formula  space group  theory  result
BaAuScTe3  Pnma  r2SCAN+rVV10  Ba 5p orbital occupancy per atom 6.0; centre of gravity of the occupied Ba 5p states with respect to the top of the valence band -13.84 eV; Au 5d orbital occupancy per atom 9.8; centre of gravity of the occupied Au 5d states with respect to the top of the valence band -4.39 eV; Sc 3d orbital occupancy per atom 1.7; centre of gravity of the occupied Sc 3d states with respect to the top of the valence band -2.67 eV
CsLi2TaSe4  Ama2  r2SCAN+rVV10  Cs 5p orbital occupancy per atom 6.0; centre of gravity of the occupied Cs 5p states with respect to the top of the valence band -7.72 eV; Ta 5d orbital occupancy per atom 3.8; Se 4p orbital occupancy per atom 4.8; centre of gravity of the occupied Se 4p states with respect to the top of the valence band -1.71 eV
C15H13Cl2NOS  P-1  r2SCAN+rVV10  N 2p orbital occupancy per atom 3.0; centre of gravity of the occupied N 2p states with respect to the top of the valence band -5.10 eV; S 3p orbital occupancy per atom 3.7; centre of gravity of the occupied S 3p states with respect to the top of the valence band -4.37 eV; Cl 3p orbital occupancy per atom 5.0; centre of gravity of the occupied Cl 3p states with respect to the top of the valence band -4.40 eV
SrAl2Cm2O7  I4/mmm  r²SCAN  Al 3p orbital occupancy per atom 0.7; centre of gravity of the occupied Al 3p states with respect to the top of the valence band -4.49 eV; per-atom curium 6d orbital population (occupied states) 1.2; occupied Cm 6d band center relative to the VBM -3.13 eV; per-atom curium 5f orbital population (occupied states) 7.1; occupied Cm 5f band center relative to the VBM -1.05 eV
Cs2BaI4  C2/m  r2SCAN+rVV10  Cs 5p orbital occupancy per atom 6.0; centre of gravity of the occupied Cs 5p states with respect to the top of the valence band -7.39 eV; Ba 5p orbital occupancy per atom 6.0; centre of gravity of the occupied Ba 5p states with respect to the top of the valence band -12.15 eV; I 5p orbital occupancy per atom 5.7; centre of gravity of the occupied I 5p states with respect to the top of the valence band -0.96 eV
TlNO3-III  Pnma  r²SCAN  O 2p orbital occupancy per atom 4.5; centre of gravity of the occupied O 2p states with respect to the top of the valence band -3.23 eV
Y4Si2C  C2/m  r²SCAN  Y 4d orbital occupancy per atom 2.0; Si 3p orbital occupancy per atom 3.1; Si 3p-band center vs. E_F (occupied states) -2.50 eV; C 2p orbital occupancy per atom 3.3; C 2p-band center vs. E_F (occupied states) -1.96 eV
MoSnSb  Fddd  r²SCAN  Mo 4d orbital occupancy per atom 5.5; Mo 4d-band center vs. E_F (occupied states) -2.56 eV; Sn 5s orbital occupancy per atom 1.4; Sn 5s-band center vs. E_F (occupied states) -7.45 eV; Sn 5p orbital occupancy per atom 2.5; Sn 5p-band center vs. E_F (occupied states) -3.45 eV